Formula & Space group & Method & Result \\
\hline
Sc2CuAl3 & R-3m & r²SCAN & surface energy for the energetically favored orientation and termination 1.42 J/m2 \\
intermetallic Sc3Mg4Al & Immm, No. 71 & r²SCAN & surface energy for the energetically favored orientation and termination 0.72 J/m2; work function of the most stable termination of the lowest-energy surface 3.87 eV \\